Task: estimate the r²SCAN+rVV10 result for Co5Al2Te3 (No. 164).
Answer: formation energy -0.25 eV/atom

Q: What does r²SCAN give for Sc2MoN4 (No. 18)?
A: The formation energy is -1.34 eV/atom.

Q: What does r²SCAN+U+rVV10 give for YVI5 (No. 147)?
A: The formation energy is -1.25 eV/atom.

Task: estimate the r²SCAN+rVV10 result for Zn3AlAs3 (No. 8) (no spin).
Answer: formation energy -0.28 eV/atom

Task: estimate the r²SCAN result for BaLa3As3S (No. 156).
Answer: formation energy -1.97 eV/atom

Q: What does r²SCAN+rVV10 give for Co2Zn3Sb4 (No. 14)?
A: The formation energy is -0.03 eV/atom.

Q: What does HSE06 give for LaMnPO (No. 129)?
A: The formation energy is -2.15 eV/atom.

Task: estimate the r²SCAN result for SrZr2VN5 (No. 194).
Answer: formation energy -1.32 eV/atom